DFT-r2SCAN run on interstitial C at the asymmetric 52.2° grain boundary (3 -4 0)/(2 -11 10) (Σ75) in fcc Ir, site ranked 2 of 160 from the most stable by a learned potential, 0.9 solute atoms per nm² (remark: not checked against measurements) finished: E_seg relative to the most stable site in bulk Ir (negative if bound) = -1.84 eV